DFT results

Task: estimate the r2SCAN+rVV10 result for a surface Ga atom (bonded to 3 As, and to Cl and Zr of the adsorbate; 0.6 Å below the adsorbate-free surface's top heavy atom) beside intact adsorbed ZrCl4 on pristine GaAs (110) facet (coverage 0.74 per nm²).
Answer: distance from Ga to its nearest bonded As neighbour 2.37 Å, max. Ga-As bond distance 2.44 Å, surface–adsorbate Ga–Cl bond length 2.45 Å and surface–adsorbate Ga–Zr bond length 3.22 Å